According to r2SCAN+rVV10, orthorhombic La₅As₄Te (space group Immm, #71) (remark: metallic, and in good metals electrons carry most of the heat) has a bulk over shear modulus of 1.68, a longitudinal sound speed of 4.51 km/s, a transverse sound speed of 2.60 km/s, a mean sound speed of 2.88 km/s, a Debye temperature of 276 K and a minimum lattice thermal conductivity of 0.56 W/(m K).

At the r2SCAN level, orthorhombic Sn₃NbTi₁₂ (space group Pmmm, #47) shows a plasma frequency of 2.10 eV, a rms Fermi velocity of 1.78 ×10⁵ m/s, a resistivity times mean free path of 21.9 ×10⁻¹⁶ Ω m², a lowest plasma frequency of 1.70 eV, a highest plasma frequency of 2.37 eV and a resistivity times mean free path along best axis of 17.9 ×10⁻¹⁶ Ω m².

According to HSE06, Sr5CaBi4 (space group C2/m) has a computed band gap with spin-orbit coupling of 0.10 eV.

At the r2SCAN level, 211 MAX phase AlNb₂C shows a mean interband ε2 from 800 to 2500 nm of 20.

According to r2SCAN, tetragonal ZnAu₂CuMg₂Sc₂ (space group P4̄m2, #115) has a width of hyperbolic range of 0.00 eV and a mean interband ε2 from 800 to 2500 nm of 35.

At the r2SCAN+rVV10 level, monoclinic HfPuK₂Te₄ (space group P2/m, #10) shows a mean Bader charge (K) of 0.78 e, a mean Bader charge (Pu) of 1.47 e, a mean Bader charge (Hf) of 1.79 e and a mean Bader charge (Te) of -1.21 e.

According to r2SCAN, orthorhombic Ir₂NdB₂ (space group Fddd, #70) has an electrons per atom (filled shells, Nd 5d) of 2.0, a band centre from the Fermi level (filled shells, Nd 5d) of -3.29 eV, an electrons per atom (filled shells, Ir 5d) of 7.8, a band centre from the Fermi level (filled shells, Ir 5d) of -4.12 eV, an electrons per atom (filled shells, B 2p) of 2.5 and a band centre from the Fermi level (filled shells, B 2p) of -4.54 eV.

At the r2SCAN with spin–orbit coupling level, monoclinic CdSbSe₂Cl (space group C2/m, #12) shows a valence spin splitting of 0.00 meV, a valence spin splitting coefficient α of 0.00 eV Å, a conduction spin splitting of 0.00 meV and a conduction spin splitting coefficient α of 0.00 eV Å.

According to r2SCAN+rVV10, triclinic C₁₂H₈CuN₄O₂ (space group P1̄, #2) has a nearest neighbours (C–H) of 1.08 Å, a nearest neighbours (C–N) of 1.19 Å, a nearest neighbours (C–O) of 1.20 Å and a nearest neighbours (Cu–N) of 1.94 Å.

At the r2SCAN shifted to the HSE06 gap with spin–orbit coupling level, RbPaO2S (space group P4mm) shows an onset of direct absorption at 1 per μm of 3.20 eV, a computed onset above band gap of 0.20 eV, an onset of direct absorption at 10 per μm of 3.58 eV, a direct absorption at 589 nm of 0.00 per μm and an efficiency of an ideal solar cell 0.5 μm thick by direct absorption of 2.5 %.

At the r2SCAN+rVV10 level, tetragonal Bi₂MgY (space group P4/nmm, #129) shows a magnetisation of 0.055 T and a spin polarisation at Fermi level of 40 %.

According to r2SCAN, tetragonal Pd₂Ca₅Sb (space group I4/mcm, #140) has a plasma frequency of 2.29 eV, a rms Fermi velocity of 3.63 ×10⁵ m/s, a resistivity times mean free path of 35.4 ×10⁻¹⁶ Ω m², a lowest plasma frequency of 1.84 eV, a highest plasma frequency of 2.48 eV and a resistivity times mean free path along best axis of 30.9 ×10⁻¹⁶ Ω m².

At the r2SCAN level, tetragonal FeTiGe (space group I4/mmm, #139) shows a plasma frequency of 3.49 eV, a rms Fermi velocity of 3.48 ×10⁵ m/s, a resistivity times mean free path of 14.9 ×10⁻¹⁶ Ω m², a lowest plasma frequency of 3.37 eV, a highest plasma frequency of 3.56 eV and a resistivity times mean free path along best axis of 14.6 ×10⁻¹⁶ Ω m².

According to r2SCAN+rVV10, tetragonal AgPt₃Ba₂Sb₄ (space group P4̄m2, #115) has an electrons per atom (filled shells, Ba 5p) of 6.0, a band centre from the Fermi level (filled shells, Ba 5p) of -13.45 eV, an electrons per atom (filled shells, Pt 5d) of 9.2, a band centre from the Fermi level (filled shells, Pt 5d) of -3.38 eV, an electrons per atom (filled shells, Ag 4d) of 9.8 and a band centre from the Fermi level (filled shells, Ag 4d) of -5.13 eV.

According to r2SCAN, orthorhombic GaNi₂Sc₂ (space group Cmmm, #65) has an electrons per atom (filled shells, Ga 4p) of 2.6 and a band centre from the Fermi level (filled shells, Ga 4p) of -2.42 eV.

At the r2SCAN+U shifted to the HSE06 gap level, rhombohedral CoNiY₂O₆ (space group R3̄, #148) shows a computed onset above band gap of 0.32 eV, an onset of direct absorption at 10 per μm of 2.26 eV, a direct absorption at 589 nm of 1.6 per μm and an efficiency of an ideal solar cell 0.5 μm thick by direct absorption of 17.0 %.